First-principles data

Compound	Theory	Remark	Computed optical gap E_opt from Tauc extrapolation [eV]	Refractive index at a wavelength of 633 nm
amorphous Ta46Zr30Hf24 oxide	r2SCAN with HSE06's shift	a learned potential made the glass	4.812	2.114